Calculated properties

- orthorhombic O5RbSr2Ta (Immm): PBEsol formation energy -2.84 eV/atom
- trigonal Li2PbSb2Sr (P-3m1): PBEsol+D3(BJ) formation energy -0.68 eV/atom
- tetragonal Al2Nb3TiW2 (I4mm): r2SCAN formation energy -0.21 eV/atom
- Ti3Mo2Zn (Cmmm): PBEsol formation energy -0.17 eV/atom
- orthorhombic Co2W (Immm): rev-vdW-DF2 formation energy 0.02 eV/atom
- orthorhombic Al3GeRu4 (Pmmm): LDA+SOC (remark: doubtful: it includes the strain energy of another functional's geometry) formation energy -0.57 eV/atom
- trigonal Hf2S (P-3m1): HSE06 (remark: doubtful: it includes the strain energy of another functional's geometry) formation energy -1.13 eV/atom
- monoclinic Cu2HfSe5Sr2 (C2/m): PBEsol formation energy -1.26 eV/atom
- trigonal BaS3Y2 (P-3m1): r2SCAN formation energy -2.33 eV/atom
- TaNbCSn (P-3m1): PBEsol formation energy -0.49 eV/atom
- monoclinic ordered RaSr0.5Ca0.5Br4 (C2/m): PET-MAD-S 1.6 (machine-learned potential) formation energy -2.48 eV/atom
- tetragonal ordered Cd0.5Zn0.5Te (I-42d): PBEsol formation energy -0.38 eV/atom
- orthorhombic MoSi4TiV2 (Pmm2): HSE06 (remark: doubtful: it relaxed to a cell whose proportions differ from the given one's by over 8%) formation energy -0.37 eV/atom
- tetragonal NNiSiY (P4/nmm): r2SCAN formation energy -1.28 eV/atom
- orthorhombic GeSc3Te2 (Immm): PET-OMAD-S (machine-learned potential) formation energy -1.16 eV/atom
- orthorhombic ordered Sc0.8Al0.2N (Immm): r2SCAN formation energy -1.99 eV/atom